Ge₃Mg₂O₈ in P4₃32 / r2SCAN+U, scaled to measurement / Mn²⁺ emission energy (r2SCAN+U) 2.39 eV
ordered Mg₀.₂Cd₀.₈S in I4̄ / r2SCAN+U, scaled to measurement / Mn²⁺ emission energy (r2SCAN+U) 2.27 eV
MgNa₂O₄Si in Pc / r2SCAN+U, scaled to measurement / Mn²⁺ emission energy (r2SCAN+U) 2.50 eV
clinoenstatite (MgO₃Si) / r2SCAN+U, scaled to measurement / Mn²⁺ emission energy (r2SCAN+U) 1.83 eV
ZnTiTa2O8 in P2 / r2SCAN+U, scaled to measurement / Mn²⁺ emission energy (r2SCAN+U) 1.76 eV
Sr2ZnWO6 in P21/c / r2SCAN+U, scaled to measurement (remark: relaxed in a mixed state, so perhaps too high) / Mn²⁺ emission energy (r2SCAN+U) 1.52 eV
Ca2SnO4 in Pbam / r2SCAN+U, scaled to measurement / Mn²⁺ emission energy (r2SCAN+U) 1.75 eV
Ca₄O₅Zn in R3̄m / r2SCAN+U, scaled to measurement / Mn²⁺ emission energy (r2SCAN+U) 1.67 eV
MgCl₂·2H₂O in C2/m / r2SCAN+U, scaled to measurement / Mn²⁺ emission energy (r2SCAN+U) 2.00 eV
Al₂CaO₄-II / r2SCAN+U, scaled to measurement (remark: relaxed in a mixed state, so perhaps too high) / Mn²⁺ emission energy (r2SCAN+U) 2.17 eV
Mg2GeO4 in Pnma / r2SCAN+U, scaled to measurement / Mn²⁺ emission energy (r2SCAN+U) 1.90 eV
FHMgO in Pnma / r2SCAN+U, scaled to measurement / Mn²⁺ emission energy (r2SCAN+U) 1.81 eV
CaGe2O5 in Pbam / r2SCAN+U, scaled to measurement / Mn²⁺ emission energy (r2SCAN+U) 2.32 eV
F₆SiZn in R3̄ / r2SCAN+U, scaled to measurement / Mn²⁺ emission energy (r2SCAN+U) 2.23 eV
Pb3ZnNb2O9 in Cm / r2SCAN+U, scaled to measurement / Mn²⁺ emission energy (r2SCAN+U) 1.77 eV
ilmenite-type ZnGeO3 in R-3 / r2SCAN+U, scaled to measurement / Mn²⁺ emission energy (r2SCAN+U) 1.89 eV
Cd₂Cl₅Rb in Cmcm / r2SCAN+U, scaled to measurement / Mn²⁺ emission energy (r2SCAN+U) 1.83 eV
ordered Mg₀.₇₅Cd₀.₂₅Se in P4̄3m / r2SCAN+U, scaled to measurement / Mn²⁺ emission energy (r2SCAN+U) 2.31 eV
MgO₃Se in Pnma / r2SCAN+U, scaled to measurement / Mn²⁺ emission energy (r2SCAN+U) 1.83 eV
Ca5Zr3F22 in P21212 / r2SCAN+U, scaled to measurement / Mn²⁺ emission energy (r2SCAN+U) 2.54 eV
orthoenstatite-type GeMgO₃ / r2SCAN+U, scaled to measurement / Mn²⁺ emission energy (r2SCAN+U) 1.83 eV
CaO₄W in I4₁/a / r2SCAN+U, scaled to measurement / Mn²⁺ emission energy (r2SCAN+U) 2.28 eV
monazite-type CaO₄Se, ion: Mn2+, site: Ca / r2SCAN+U, scaled to measurement / Mn²⁺ emission energy (r2SCAN+U) 2.07 eV
CdC₄N₂H₁₀Cl₄F₆ in C2/c / r2SCAN+U, scaled to measurement / Mn²⁺ emission energy (r2SCAN+U) 2.01 eV
BKMgO₃ in P2₁3 / r2SCAN+U, scaled to measurement / Mn²⁺ emission energy (r2SCAN+U) 1.95 eV
ordered Sr₀.₅Ca₀.₅I₂ in P2/m / r2SCAN+U, scaled to measurement / Mn²⁺ emission energy (r2SCAN+U) 1.97 eV
MgO₃Zr in R32 / r2SCAN+U, scaled to measurement / Mn²⁺ emission energy (r2SCAN+U) 1.79 eV
Mg2GaPN4 in Pmn21 / r2SCAN+U, scaled to measurement / Mn²⁺ emission energy (r2SCAN+U) 1.89 eV
ordered Mg₀.₂₅Cd₀.₂₅Zn₀.₅Se in I4̄2m / r2SCAN+U, scaled to measurement / Mn²⁺ emission energy (r2SCAN+U) 2.21 eV
Zn3WN4 in Pmn21 / r2SCAN+U, scaled to measurement / Mn²⁺ emission energy (r2SCAN+U) 2.18 eV
alpha-Br₄K₂Zn / r2SCAN+U, scaled to measurement / Mn²⁺ emission energy (r2SCAN+U) 2.31 eV
corundum-type Mg₄O₉Ta₂ / r2SCAN+U, scaled to measurement / Mn²⁺ emission energy (r2SCAN+U) 1.87 eV